Computed values

When the (010) orthorhombic AlGa2PAs2 surface (Imm2, No. 44) (film thickness 11.9 Å) is calculated with DFT (r2SCAN), the ionization energy is 5.43 eV.
We ran hybrid DFT (HSE06) on the (010) orthorhombic ordered In0.5Al0.5S surface (Ima2, No. 46) (film thickness 4.5 Å) and found that its ionization energy is 5.81 eV.